DFT results

orthorhombic Cu5Pd2Si (space group Pbam) was studied in DFT (r2SCAN), where its N_4d(EF) of Pd in states/(eV·Pd atom) equals 0.23, its N_3d(EF) of Cu in states/(eV·Cu atom) equals 0.098 and its N_3p(EF) of Si in states/(eV·Si atom) equals 0.46. Within DFT (r2SCAN), La2MnIr3As4 (space group P-4m2) is found to have a N_5d(EF) of La in states/(eV·La atom) of 0.31, a N_4f(EF) of La in states/(eV·La atom) of 0.085, a N_3d(EF) of Mn in states/(eV·Mn atom) of 0.42, a N_5d(EF) of Ir in states/(eV·Ir atom) of 0.44, a N_4s(EF) of As in states/(eV·As atom) of 0.035 and a N_4p(EF) of As in states/(eV·As atom) of 0.22. Within DFT (r2SCAN), tetragonal BSiTa4 (space group P4/mcc) is found to have a N_5d(EF) of Ta in states/(eV·Ta atom) of 0.44, a N_3p(EF) of Si in states/(eV·Si atom) of 0.052 and a N_2p(EF) of B in states/(eV·B atom) of 0.066. La3NiC4 (space group C2/m) was studied in DFT (r2SCAN), where its N_5d(EF) of La in states/(eV·La atom) equals 0.75, its N_4f(EF) of La in states/(eV·La atom) equals 0.16, its N_3d(EF) of Ni in states/(eV·Ni atom) equals 0.37 and its N_2p(EF) of C in states/(eV·C atom) equals 0.21. Within DFT (r2SCAN), tetragonal CoNi4Zn3 (space group P4/mmm) is found to have a N_3d(EF) of Co in states/(eV·Co atom) of 0.85, a N_3d(EF) of Ni in states/(eV·Ni atom) of 0.50 and a N_3d(EF) of Zn in states/(eV·Zn atom) of 0.011. hexagonal In3Ti3Zr (space group P63/m) was studied in DFT (r2SCAN), where its N_4d(EF) of Zr in states/(eV·Zr atom) equals 0.99, its N_3d(EF) of Ti in states/(eV·Ti atom) equals 0.87, its N_5s(EF) of In in states/(eV·In atom) equals 0.012 and its N_5p(EF) of In in states/(eV·In atom) equals 0.18. Within DFT (r2SCAN), tetragonal Ca2MgSn4Zn3 (space group P-4m2) is found to have a N_3d(EF) of Ca in states/(eV·Ca atom) of 0.17, a N_3d(EF) of Zn in states/(eV·Zn atom) of 0.008, a N_5s(EF) of Sn in states/(eV·Sn atom) of 0.041 and a N_5p(EF) of Sn in states/(eV·Sn atom) of 0.29. Within DFT (r2SCAN), tetragonal AuNi2Pt9 (space group P4/mmm) is found to have a N_3d(EF) of Ni in states/(eV·Ni atom) of 1.91, a N_5d(EF) of Pt in states/(eV·Pt atom) of 1.06 and a N_5d(EF) of Au in states/(eV·Au atom) of 0.34. tetragonal AgPd2Zn3 (space group P4/mmm) was studied in DFT (r2SCAN), where its N_4d(EF) of Pd in states/(eV·Pd atom) equals 0.18, its N_4d(EF) of Ag in states/(eV·Ag atom) equals 0.043 and its N_3d(EF) of Zn in states/(eV·Zn atom) equals 0.006. orthorhombic Ba2IrSr (space group Immm) was studied in r2SCAN+rVV10, where its N_5d(EF) of Ba in states/(eV·Ba atom) equals 0.67, its N_4d(EF) of Sr in states/(eV·Sr atom) equals 0.50 and its N_5d(EF) of Ir in states/(eV·Ir atom) equals 0.12. tetragonal Pd4Sn2Sr (space group P42/mnm) was studied in DFT (r2SCAN), where its N_4d(EF) of Sr in states/(eV·Sr atom) equals 0.55, its N_4d(EF) of Pd in states/(eV·Pd atom) equals 0.36, its N_5s(EF) of Sn in states/(eV·Sn atom) equals 0.071 and its N_5p(EF) of Sn in states/(eV·Sn atom) equals 0.71. monoclinic Cd2CuInSe4 (space group Cm) was studied in r2SCAN+rVV10, where its N_3d(EF) of Cu in states/(eV·Cu atom) equals 0.019, its N_4d(EF) of Cd in states/(eV·Cd atom) equals 0.00, its N_5s(EF) of In in states/(eV·In atom) equals 0.00, its N_5p(EF) of In in states/(eV·In atom) equals 0.00 and its N_4p(EF) of Se in states/(eV·Se atom) equals 0.005. Y7Co3 (space group P21) was studied in DFT (r2SCAN), where its N_4d(EF) of Y in states/(eV·Y atom) equals 0.72 and its N_3d(EF) of Co in states/(eV·Co atom) equals 0.36. tetragonal Cu2GaLaSi (space group I4mm) was studied in DFT (r2SCAN), where its N_5d(EF) of La in states/(eV·La atom) equals 0.63, its N_4f(EF) of La in states/(eV·La atom) equals 0.075, its N_3d(EF) of Cu in states/(eV·Cu atom) equals 0.11, its N_4s(EF) of Ga in states/(eV·Ga atom) equals 0.040, its N_4p(EF) of Ga in states/(eV·Ga atom) equals 0.48 and its N_3p(EF) of Si in states/(eV·Si atom) equals 0.21. Within DFT (r2SCAN), tetragonal Hf2Pt2Sc (space group P4/mbm) is found to have a N_3d(EF) of Sc in states/(eV·Sc atom) of 1.24, a N_5d(EF) of Hf in states/(eV·Hf atom) of 0.77 and a N_5d(EF) of Pt in states/(eV·Pt atom) of 0.17. monoclinic Cr5PbS8 (space group C2/m) was studied in DFT (r2SCAN), where its N_6s(EF) of Pb in states/(eV·Pb atom) equals 0.029, its N_6p(EF) of Pb in states/(eV·Pb atom) equals 0.39, its N_3d(EF) of Cr in states/(eV·Cr atom) equals 0.37 and its N_3p(EF) of S in states/(eV·S atom) equals 0.060. rhombohedral Ca3Rh7Zn2 (space group R-3m) was studied in DFT (r2SCAN), where its N_3d(EF) of Ca in states/(eV·Ca atom) equals 0.12, its N_4d(EF) of Rh in states/(eV·Rh atom) equals 1.01 and its N_3d(EF) of Zn in states/(eV·Zn atom) equals 0.021. Sr2NiAgN (space group P4/mmm) was studied in DFT (r2SCAN), where its N_4d(EF) of Sr in states/(eV·Sr atom) equals 0.42, its N_3d(EF) of Ni in states/(eV·Ni atom) equals 0.67, its N_4d(EF) of Ag in states/(eV·Ag atom) equals 0.017 and its N_2p(EF) of N in states/(eV·N atom) equals 0.38. Hf2TaZn6 (space group P6/mmm) was studied in DFT (r2SCAN), where its N_5d(EF) of Hf in states/(eV·Hf atom) equals 1.44, its N_5d(EF) of Ta in states/(eV·Ta atom) equals 1.07 and its N_3d(EF) of Zn in states/(eV·Zn atom) equals 0.023. monoclinic BiIrLa3O (space group P21/m) was studied in r2SCAN+rVV10, where its N_5d(EF) of La in states/(eV·La atom) equals 0.75, its N_4f(EF) of La in states/(eV·La atom) equals 0.058, its N_5d(EF) of Ir in states/(eV·Ir atom) equals 0.089, its N_6s(EF) of Bi in states/(eV·Bi atom) equals 0.015, its N_6p(EF) of Bi in states/(eV·Bi atom) equals 0.29 and its N_2p(EF) of O in states/(eV·O atom) equals 0.048. Within DFT (r2SCAN), hexagonal CoGaPu (space group P-62m) is found to have a N_6d(EF) of Pu in states/(eV·Pu atom) of 0.44, a N_5f(EF) of Pu in states/(eV·Pu atom) of 1.52, a N_3d(EF) of Co in states/(eV·Co atom) of 0.79, a N_4s(EF) of Ga in states/(eV·Ga atom) of 0.025 and a N_4p(EF) of Ga in states/(eV·Ga atom) of 0.29. tetragonal B2MgRu5Ta2 (space group P4/mbm) was studied in DFT (r2SCAN), where its N_5d(EF) of Ta in states/(eV·Ta atom) equals 0.50, its N_4d(EF) of Ru in states/(eV·Ru atom) equals 0.68 and its N_2p(EF) of B in states/(eV·B atom) equals 0.088. Within DFT (r2SCAN), rhombohedral MoTa2W4 (space group R-3m) is found to have a N_5d(EF) of Ta in states/(eV·Ta atom) of 0.29, a N_5d(EF) of W in states/(eV·W atom) of 0.29 and a N_4d(EF) of Mo in states/(eV·Mo atom) of 0.27. Within DFT (r2SCAN), Fe5Te4 (space group C2/m) is found to have a N_3d(EF) of Fe in states/(eV·Fe atom) of 0.36, a N_5s(EF) of Te in states/(eV·Te atom) of 0.007 and a N_5p(EF) of Te in states/(eV·Te atom) of 0.35. Within r2SCAN+rVV10, monoclinic As2BiLa6Sb3 (space group C2/m) is found to have a N_4s(EF) of As in states/(eV·As atom) of 0.00 and a N_4p(EF) of As in states/(eV·As atom) of 0.033. Within DFT (r2SCAN), Nb2Ru5GaB2 (space group P4/mbm) is found to have a N_4d(EF) of Nb in states/(eV·Nb atom) of 0.58, a N_4d(EF) of Ru in states/(eV·Ru atom) of 0.50, a N_4s(EF) of Ga in states/(eV·Ga atom) of 0.008, a N_4p(EF) of Ga in states/(eV·Ga atom) of 0.11 and a N_2p(EF) of B in states/(eV·B atom) of 0.075. monoclinic AlO12Ru2Sr6 (space group C2/m) was studied in DFT (r2SCAN), where its N_4d(EF) of Sr in states/(eV·Sr atom) equals 0.047, its N_3p(EF) of Al in states/(eV·Al atom) equals 0.006, its N_4d(EF) of Ru in states/(eV·Ru atom) equals 1.84 and its N_2p(EF) of O in states/(eV·O atom) equals 0.16. Within DFT (r2SCAN), Ca2MnPd9 (space group P4/mmm) is found to have a N_3d(EF) of Ca in states/(eV·Ca atom) of 0.16, a N_3d(EF) of Mn in states/(eV·Mn atom) of 0.24 and a N_4d(EF) of Pd in states/(eV·Pd atom) of 0.76. tetragonal FeGeRh4Zn2 (space group P4/mmm) was studied in DFT (r2SCAN), where its N_3d(EF) of Fe in states/(eV·Fe atom) equals 0.26, its N_4d(EF) of Rh in states/(eV·Rh atom) equals 0.18, its N_3d(EF) of Zn in states/(eV·Zn atom) equals 0.007, its N_4s(EF) of Ge in states/(eV·Ge atom) equals 0.022 and its N_4p(EF) of Ge in states/(eV·Ge atom) equals 0.097. Within DFT (r2SCAN), trigonal Cu2RhY3 (space group P-3m1) is found to have a N_4d(EF) of Y in states/(eV·Y atom) of 0.80, a N_4d(EF) of Rh in states/(eV·Rh atom) of 0.29 and a N_3d(EF) of Cu in states/(eV·Cu atom) of 0.13. Within DFT (r2SCAN), triclinic CoIrSe6 (space group P-1) is found to have a N_3d(EF) of Co in states/(eV·Co atom) of 0.098, a N_5d(EF) of Ir in states/(eV·Ir atom) of 0.076 and a N_4p(EF) of Se in states/(eV·Se atom) of 0.059. hexagonal FeIn3Y2 (space group P63/mmc) was studied in DFT (r2SCAN), where its N_4d(EF) of Y in states/(eV·Y atom) equals 0.88, its N_3d(EF) of Fe in states/(eV·Fe atom) equals 0.64, its N_5s(EF) of In in states/(eV·In atom) equals 0.040 and its N_5p(EF) of In in states/(eV·In atom) equals 0.19.